SnBr2I2 (C2/c), at 3 GPa
functional: rVV10
lowest optical-branch frequency at the BZ center (negative for an imaginary mode): 29.55 cm-1

magnesium aluminium oxide spinel, -4.5% uniaxial strain along [111]
functional: GGA-PBEsol
strain-induced change in total energy: 21.59 meV per atom
uniaxial stress σ (positive in tension): -15.77 GPa

VNICl3 (P-1)
functional: rVV10
volume: 25.8 Å³ per atom

SrYAlGa3 (R3m)
functional: SevenNet-l3i5 (machine-learned potential)
volume: 21.6 Å³ per atom

monoclinic LuO$_{8}$Ta$_{2}$Y (No. 5)
functional: MS0
E$_{form}$: -3.43 eV per atom

hexagonal GaInSSe (No. 186), +2.25% shear strain between [1-100] and [0001]
functional: HSE06+D3
calculated E$_{g}$^dir: 1.651 eV
strain-induced change in total energy: -0.331 meV per atom
τ: 0.092 GPa

monoclinic CSi$_{3}$ (No. 8)
functional: PET-MAD-S 1.6 (machine-learned potential)
volume: 14.3 Å³ per atom

Si2SnGe (Cc)
functional: LAK
volume: 24.9 Å³ per atom